| crystal | space group | functional | result |
|---|---|---|---|
| AlRhNiHf | F-43m, #216 | DFT (r2SCAN) | Drude plasma frequency 1.98 eV; square root of the mean-square Fermi velocity 2.58 ×10⁵ m/s; resistivity–mean free path product (ρλ) 35.0 ×10⁻¹⁶ Ω m² |
| In3Ir2Ti3 | P-62m, #189 | DFT (r2SCAN) | Drude plasma frequency 2.05 eV; square root of the mean-square Fermi velocity 3.23 ×10⁵ m/s; resistivity–mean free path product (ρλ) 40.1 ×10⁻¹⁶ Ω m²; smallest principal plasma frequency 1.62 eV; max. plasma freq. 2.70 eV; ρ × λ (best axis) 25.6 ×10⁻¹⁶ Ω m² |
| In2Mg5Ba | Immm, #71 | DFT (r2SCAN) | Drude plasma frequency 4.18 eV; square root of the mean-square Fermi velocity 7.09 ×10⁵ m/s; resistivity–mean free path product (ρλ) 20.8 ×10⁻¹⁶ Ω m²; smallest principal plasma frequency 4.04 eV; max. plasma freq. 4.26 eV; ρ × λ (best axis) 19.9 ×10⁻¹⁶ Ω m² |
| Ir3Si2 | P-3m1, #164 | DFT (r2SCAN) | Drude plasma frequency 6.62 eV; square root of the mean-square Fermi velocity 11.0 ×10⁵ m/s; resistivity–mean free path product (ρλ) 12.8 ×10⁻¹⁶ Ω m²; smallest principal plasma frequency 5.90 eV; max. plasma freq. 6.95 eV; ρ × λ (best axis) 11.7 ×10⁻¹⁶ Ω m² |
| IrNi5 | Amm2, #38 | DFT (r2SCAN) | Drude plasma frequency 4.89 eV; square root of the mean-square Fermi velocity 2.94 ×10⁵ m/s; resistivity–mean free path product (ρλ) 8.06 ×10⁻¹⁶ Ω m²; smallest principal plasma frequency 4.21 eV; max. plasma freq. 5.99 eV; ρ × λ (best axis) 5.18 ×10⁻¹⁶ Ω m² |
| LaScSi4 | Pbam | DFT (r2SCAN) | Drude plasma frequency 2.88 eV; square root of the mean-square Fermi velocity 4.13 ×10⁵ m/s; resistivity–mean free path product (ρλ) 26.7 ×10⁻¹⁶ Ω m²; smallest principal plasma frequency 2.29 eV; max. plasma freq. 3.23 eV; ρ × λ (best axis) 22.8 ×10⁻¹⁶ Ω m² |
| Bi2Ga2Au5 | P-1, #2 | DFT (r2SCAN) | Drude plasma frequency 4.74 eV; square root of the mean-square Fermi velocity 7.42 ×10⁵ m/s; resistivity–mean free path product (ρλ) 17.2 ×10⁻¹⁶ Ω m²; smallest principal plasma frequency 3.65 eV; max. plasma freq. 5.74 eV; ρ × λ (best axis) 12.2 ×10⁻¹⁶ Ω m² |
| Fr6At2Br3 | C2/m, #12 | r²SCAN+rVV10 | Drude plasma frequency 0.69 eV; square root of the mean-square Fermi velocity 2.19 ×10⁵ m/s; resistivity–mean free path product (ρλ) 315 ×10⁻¹⁶ Ω m²; smallest principal plasma frequency 0.65 eV; max. plasma freq. 0.71 eV; ρ × λ (best axis) 260 ×10⁻¹⁶ Ω m² |